First-principles data

2H-tungsten diselenide, Mn dopant on a W site (Mn_{W}) / HSE06 / zero phonon line (hole capture at charge -1): 0.93 eV / relaxation energy (hole capture at charge -1): 0.05 eV / emission peak if radiative (hole capture at charge -1): 0.88 eV / emission width at 300 K (hole capture at charge -1): 0.12 eV